Calculated properties

- SnS<sub>2</sub>, nanosheet: GGA-PBEsol E<sub>vac</sub> − E<sub>CBM</sub> 5.23 eV
- ReFeAs (P-62m), at 5 GPa: MACE-MPA-0 (machine-learned potential) volume 13.2 Å³/atom
- Al<sub>2</sub>NP (P-3m1): GGA-PBEsol mean density of states in a window of roughly ±0.2 eV centred on E<sub>F</sub> 0.299 states/eV per atom, mean Fermi velocity ⟨v<sub>F</sub>⟩ 9.835 10⁵ m/s
- HfGeO<sub>4</sub> (I-4m2): GGA-PBEsol (remark: doubtful) theoretical band-gap energy 2.91 eV
- ordered Ge<sub>0.875</sub>Si<sub>0.125</sub> (Cmm2): Tersoff (force field) volume 22.3 Å³/atom
- HfSiO<sub>4</sub> (I-4m2): GGA-PBEsol volumetric mass density 6.674 g/cm3, average distance from each atom to its closest neighbor 1.829 Å, cell parameter a 3.712 Å, c-axis lattice parameter 9.773 Å, average distance from the Si site to its 6 nearest neighbors 1.834 Å; vs observed: HfSiO4 (tetragonal, I41/amd): density = 7 g/cm³ (298 K)
- ScAl<sub>5</sub>N<sub>6</sub> (P3m1): GGA-PBEsol E<sub>form</sub> -1.48 eV/atom
- Ge3Si (P3m1): Tersoff (force field) volume 21.9 Å³/atom
- NbSiC<sub>2</sub> (P6<sub>3</sub>mc): GGA-PBE frequency of the lowest Γ-point optical mode (negative values denote imaginary frequencies) 71.08 cm-1
- Fe<sub>2</sub>Co<sub>3</sub>Pt<sub>3</sub> (P-4m2), +1.6% biaxial strain in the (001) plane: rSCAN net magnetic moment μ 1.62 μ_B/atom
- ordered PtTe<sub>0.5</sub>Se<sub>1.5</sub> (P2/m), +2% biaxial strain in the (001) plane: r2SCAN+D3(BJ) longest Pt bond length in the first coordination shell 2.663 Å, relative change in the (001) interplanar spacing -3.826 %
- Ir<sub>3</sub>Co<sub>3</sub>Al<sub>2</sub> (P-6m2): vdW-DF2 (remark: doubtful) E<sub>form</sub> -0.29 eV/atom
- Sn7S2Se5 (C2/m): LDA (remark: doubtful: it includes the strain energy of another functional's geometry) E<sub>form</sub> -0.45 eV/atom
- HfTaN<sub>2</sub> (P-6m2), +1.5% uniaxial strain along [0001], other dimensions held: PET-OMAD-S (machine-learned potential) frequency of the lowest Γ-point optical mode (negative values denote imaginary frequencies) 107.0 cm-1
- Hf<sub>4</sub>Pt<sub>3</sub>NiGe<sub>4</sub> (R3m), on the lattice of Ti4Pt3NiGe4: r²SCAN average distance from each atom to its closest neighbor 2.509 Å, average Hf-site bond length (first coordination sphere) 2.634 Å
- LuInGa<sub>2</sub>O<sub>6</sub> (P-3m1): MACE-MPA-0 (machine-learned potential) incompressibility 167 GPa